Simulation summary

compound & system & theory & remark & isotropic hyperfine parameter a(⁶⁹Ga) [MHz] & anisotropic part (A∥ − a$_{iso}$)/2 of the ⁶⁹Ga hyperfine interaction [MHz] \\
\hline
wurtzite gallium nitride & Pt$_{Ga}$, charge +2, spin 1/2, about Cs symmetry, nucleus: Ga with 4 N at 1.92 to 2.01 Å, 3.21 Å from the atom with the most spin, mean of 4 alike & DD-PBE0 on HSE06 geometries & the isotropic part lacks core polarization & -16.1 & -0.73 \\